DFT results

orthorhombic AgInSe₂, (010) surface, film 12.8 angstroms in thickness
functional: optB86b-vdW
E_vac − E_CBM: 4.85 eV

TlCdAsBr₆ (#149), (112̄0) surface, film 6.9 angstroms in thickness
functional: r²SCAN
E_vac − E_CBM: 3.85 eV

BaAg₂SiSe₂Te₂ (#5), (100) surface, film 11.0 angstroms in thickness
functional: TASK
remark: doubtful: the cells may differ in a second way, such as a distortion that only some of them made, so their differences needn't come from the stated change
E_vac − E_CBM: 2.96 eV

TlSbF₆ (#12), (100) surface, film 11.4 angstroms in thickness
functional: GGA-PBEsol
E_vac − E_CBM: 4.40 eV

Cs₂Cd₂SnTe₄ (#12), (010) surface, film 4.6 angstroms in thickness
functional: HSE
E_vac − E_CBM: 2.51 eV

Hf₃S₅Te (#157), 2D sheet, 2 ML
functional: HSE12
E_vac − E_CBM: 4.74 eV

SrSbO₂Cl (#11), (010) surface, film 6.2 angstroms in thickness
functional: GGA-PBEsol
E_vac − E_CBM: 1.95 eV

CdAlAsSe (#160), (112̄0) surface, film 4.1 angstroms in thickness
functional: TASK
E_vac − E_CBM: 2.56 eV

WSeTe (#59), 2D sheet, 2 ML
functional: r2SCAN-L
E_vac − E_CBM: 3.71 eV

In2Ga3P5 (I-4m2), (100) surface, 7.9 Å film
functional: vdW-DF3-opt2
E_vac − E_CBM: 4.23 eV

Cd₂ZnS₂Te (#44), (010) surface, film 4.2 angstroms in thickness
functional: HSE12+SOC
E_vac − E_CBM: 3.09 eV

BaMgS₂, (001)-cut slab, ca. 9 Å thick, in the ordered crystal's own setting, outermost Ba sites occupied by Ca
functional: r²SCAN
E_vac − E_CBM: 2.51 eV

Ca₆S₅ (#12), (010) surface, film 11.9 angstroms in thickness
functional: WC
E_vac − E_CBM: 2.54 eV

PbBiO₂Cl (#63), (110) surface, film 5.1 angstroms in thickness
functional: LDA
E_vac − E_CBM: 3.06 eV

ScSCl (Pmmn), sheet, 3 layers
functional: LDA
E_vac − E_CBM: 4.99 eV

Ba₄N₂HBr (#166), (112̄0) surface, film 4.0 angstroms in thickness
functional: r²SCAN
E_vac − E_CBM: 0.92 eV

Mg₃SSe₂ (#71), (100) surface, film 9.5 angstroms in thickness
functional: EV93
E_vac − E_CBM: 3.22 eV

HgZn₃Te₄ (#8), (010) surface, film 10.9 angstroms in thickness
functional: r2SCAN+D3(BJ)
E_vac − E_CBM: 3.66 eV

LuAgTe₂ (#113), (100) surface, film 6.9 angstroms in thickness
functional: HSE
E_vac − E_CBM: 3.80 eV

ZnMoO₄ (#14), (010) surface, film 10.2 angstroms in thickness
functional: GGA-PBEsol
E_vac − E_CBM: 4.01 eV

SrCaSn, (110)-cut slab, roughly 11 angstroms thick
functional: GGA-PBEsol
E_vac − E_CBM: 2.80 eV

Na3TaS4 (I-42m), (100) surface, 15.4 Å film
functional: GGA-PBEsol
E_vac − E_CBM: 3.61 eV

CsCl-type KF, (110) surface, film 6.7 angstroms in thickness
functional: HSE
E_vac − E_CBM: 0.59 eV

Ga₂TeS (#12), 2D sheet, 1 layer thick
functional: HSE06+D3
E_vac − E_CBM: 3.84 eV

Hg₃Zn₂Te₅ (#44), (100) surface, film 6.7 angstroms in thickness
functional: optB88-vdW
E_vac − E_CBM: 3.90 eV

ZrPbO₄ (#88), (110) surface, film 5.5 angstroms in thickness
functional: r²SCAN
E_vac − E_CBM: 5.31 eV

In₅PAs₄ (#44), (010) surface, film 10.7 angstroms in thickness
functional: HSE03
E_vac − E_CBM: 3.96 eV

Ba₂AuCuAs₂ (#187), (112̄0) surface, film 6.6 angstroms in thickness
functional: SG4
E_vac − E_CBM: 3.28 eV

CuS2C2O6F6 (P-1), sheet, 2 layers
functional: r2SCAN+D3(BJ)
E_vac − E_CBM: 5.92 eV

BaSbO₂Cl (#63), (100) surface, film 8.7 angstroms in thickness
functional: HSE
E_vac − E_CBM: 3.59 eV

PbTe₂ (#205), (001) surface, film 11.4 angstroms in thickness
functional: HLE16
E_vac − E_CBM: 4.66 eV

In₂Al₂PSb₃ (#8), (010) surface, film 10.9 angstroms in thickness
functional: HSEsol
E_vac − E_CBM: 4.07 eV